Computed values

Crystal; Symmetry; System; Theory; Remark; Result
PtSnTaS6; P3m1, no. 156; -3% uniaxial strain along [1-100]; PBEsol+SOC; -; near-Fermi-level density of states (DOS, window half-width ≈ 0.2 eV) 0.221 states/eV per atom
CoCdO3; P4/mmm, no. 123; at 8 GPa; GGA-PBE; -; "near-Fermi-level density of states (DOS, window half-width ≈ 0.2 eV) 0.636 states/eV per atom; electron spin polarization in an energy window around E_F -74.73 %; largest atomic spin magnetic moment 1.571 μ_B"
rock salt YSe; -; +1.2% biaxial strain in the (001) plane; GGA-PBEsol; -; "near-Fermi-level density of states (DOS, window half-width ≈ 0.2 eV) 0.502 states/eV per atom; Fermi-surface average of v_F 8.272 10⁵ m/s; strain energy per atom 4.392 meV per atom; mean in-plane stress σ_∥ (positive = tensile) 2.547 GPa"
CuPd3; Cmmm, no. 65; -0.8% biaxial strain in the (001) plane; GGA-PBEsol; -; "near-Fermi-level density of states (DOS, window half-width ≈ 0.2 eV) 1.107 states/eV per atom; Fermi-surface average of v_F 3.329 10⁵ m/s; mean in-plane stress σ_∥ (positive = tensile) -2.476 GPa"
Al2P3; C2/m, no. 12; -; GGA-PBEsol; -; near-Fermi-level density of states (DOS, window half-width ≈ 0.2 eV) 0.164 states/eV per atom
Ni2CoFe; Fm-3m, no. 225; -; GGA-PBEsol; -; "near-Fermi-level density of states (DOS, window half-width ≈ 0.2 eV) 1.761 states/eV per atom; Fermi-surface average of v_F 1.908 10⁵ m/s; electron spin polarization in an energy window around E_F -81.86 %; largest atomic spin magnetic moment 2.702 μ_B"
MoZrN2; P4/mmm, no. 123; -; r²SCAN; -; "near-Fermi-level density of states (DOS, window half-width ≈ 0.2 eV) 0.639 states/eV per atom; Fermi-surface average of v_F 5.059 10⁵ m/s"
ZrTe2; P-3m1, no. 164; +1.5% biaxial strain in the (0001) plane; optB88-vdW; -; "near-Fermi-level density of states (DOS, window half-width ≈ 0.2 eV) 0.267 states/eV per atom; Fermi-surface average of v_F 3.757 10⁵ m/s; strain energy per atom 4.100 meV per atom; mean in-plane stress σ_∥ (positive = tensile) 1.343 GPa"
RhTi; P-6m2, no. 187; on the lattice of TiCo; WC; -; "near-Fermi-level density of states (DOS, window half-width ≈ 0.2 eV) 1.071 states/eV per atom; Fermi-surface average of v_F 3.097 10⁵ m/s"
HgSnSTe; Amm2; -; rev-vdW-DF2; -; "near-Fermi-level density of states (DOS, window half-width ≈ 0.2 eV) 0.288 states/eV per atom; Fermi-surface average of v_F 7.084 10⁵ m/s"
fluorite-type CoSi2; Fm-3m; +1% biaxial strain in the (001) plane, other dimensions held; revPBE; -; "near-Fermi-level density of states (DOS, window half-width ≈ 0.2 eV) 0.363 states/eV per atom; Fermi-surface average of v_F 7.196 10⁵ m/s; strain energy per atom 2.952 meV per atom; mean in-plane stress σ_∥ (positive = tensile) 3.580 GPa"
PtWS4; P2/m, no. 10; -; r²SCAN+rVV10; -; near-Fermi-level density of states (DOS, window half-width ≈ 0.2 eV) 0.436 states/eV per atom
PtNiSi2; Pmn21; -; GGA-PBEsol; -; near-Fermi-level density of states (DOS, window half-width ≈ 0.2 eV) 0.272 states/eV per atom
Ba2MnFeO6; P4/mmm; -0.8% uniaxial strain along [100]; GGA-PBEsol; -; "near-Fermi-level density of states (DOS, window half-width ≈ 0.2 eV) 0.338 states/eV per atom; electron spin polarization in an energy window around E_F 58.80 %; strain energy per atom 0.527 meV per atom; σ_uniaxial (tensile > 0) -1.634 GPa"
VInSrO4; I4mm, no. 107; at 2.5 GPa; WC; doubtful: the cells may be in different spin or electronic states, so their differences needn't come from the stated change; near-Fermi-level density of states (DOS, window half-width ≈ 0.2 eV) 0.260 states/eV per atom
CuSnO2; P4mm; +3% uniaxial strain along [001]; PBE+D3(BJ); -; "near-Fermi-level density of states (DOS, window half-width ≈ 0.2 eV) 0.441 states/eV per atom; Fermi-surface average of v_F 3.247 10⁵ m/s; σ_uniaxial (tensile > 0) 0.279 GPa"
ordered Ge1.5Si0.5C; P3m1, no. 156; -; GGA-PBEsol; -; near-Fermi-level density of states (DOS, window half-width ≈ 0.2 eV) 0.252 states/eV per atom
VTiSr2O6; P4/mmm, no. 123; +0.75% shear strain between [100] and [001]; GGA-PBEsol; -; "near-Fermi-level density of states (DOS, window half-width ≈ 0.2 eV) 0.257 states/eV per atom; electron spin polarization in an energy window around E_F 34.98 %; largest atomic spin magnetic moment 0.500 μ_B; strain energy per atom 0.233 meV per atom; shear stress τ 0.866 GPa"
Ru5W4Ti; P4/mmm, no. 123; -; GGA-PBEsol; -; near-Fermi-level density of states (DOS, window half-width ≈ 0.2 eV) 0.830 states/eV per atom
TiSc3N4; Pm-3m, no. 221; -; LDA; doubtful; near-Fermi-level density of states (DOS, window half-width ≈ 0.2 eV) 0.157 states/eV per atom
NbSi2C3; I-4m2, no. 119; -1% uniaxial strain along [001]; GGA-PBEsol; -; "near-Fermi-level density of states (DOS, window half-width ≈ 0.2 eV) 0.411 states/eV per atom; strain energy per atom 0.820 meV per atom; σ_uniaxial (tensile > 0) -2.052 GPa"
V3Co2NiSi3; P3m1; -; r²SCAN; -; "near-Fermi-level density of states (DOS, window half-width ≈ 0.2 eV) 0.344 states/eV per atom; electron spin polarization in an energy window around E_F 86.61 %; largest atomic spin magnetic moment 0.950 μ_B"
ordered Ta0.5Nb0.5P; Pmm2, no. 25; +1% uniaxial strain along [010]; GGA-PBEsol; doubtful; near-Fermi-level density of states (DOS, window half-width ≈ 0.2 eV) 0.099 states/eV per atom
SiTi; I-4m2, no. 119; -; r²SCAN; -; "near-Fermi-level density of states (DOS, window half-width ≈ 0.2 eV) 0.355 states/eV per atom; Fermi-surface average of v_F 4.185 10⁵ m/s"